Calculated properties

a-InGaZnO4, O atom (bonded to 1 In, 1 Ga and 2 Zn; 3.02 Å from the defect) at an O vacancy (charge 0; the missing O was bonded to 1 In and 3 Zn; nearest metals Zn at 1.7 Å, Zn at 1.9 Å, In at 2.0 Å, Zn at 2.5 Å and Ga at 3.5 Å) by LAK on r2SCAN geometries (remark: such values missed their lab check; a learned potential made the glass; it may ionize in a larger cell; the sign means little, as η is near 1) -> quadrupole coupling C_Q of ¹⁷O -3.40 MHz